DFT results

Ac2Zr3O9 in Pmma was studied in r2SCAN, where its phonon frequency with the largest IR intensity equals 240 cm-1, its IR intensity of the strongest mode equals 3345 km/mol per formula unit, its volume-normalised total infrared band strength equals 90.29 km/mol per Å³, its ratio of strongest-line to total infrared intensity (I_max/I_tot) equals 18 % and its highest Γ-point phonon frequency without LO–TO splitting equals 803 cm-1. Within PBEsol+U, CrO(OH) in R3m is found to have a phonon frequency with the largest IR intensity of 1219 cm-1, an IR intensity of the strongest mode of 6933 km/mol per formula unit, a volume-normalised total infrared band strength of 331.90 km/mol per Å³, a ratio of strongest-line to total infrared intensity (I_max/I_tot) of 61 % and a highest Γ-point phonon frequency without LO–TO splitting of 1247 cm-1. Within r2SCAN, KNa2Li(SO4)2 in P-3 is found to have a phonon frequency with the largest IR intensity of 1096 cm-1, an IR intensity of the strongest mode of 2855 km/mol per formula unit, a volume-normalised total infrared band strength of 38.71 km/mol per Å³, a ratio of strongest-line to total infrared intensity (I_max/I_tot) of 44 % and a highest Γ-point phonon frequency without LO–TO splitting of 1214 cm-1. Lu2GeS4 in C2/m was studied in r2SCAN+rVV10, where its phonon frequency with the largest IR intensity equals 163 cm-1, its IR intensity of the strongest mode equals 1179 km/mol per formula unit, its volume-normalised total infrared band strength equals 29.33 km/mol per Å³ and its highest Γ-point phonon frequency without LO–TO splitting equals 305 cm-1.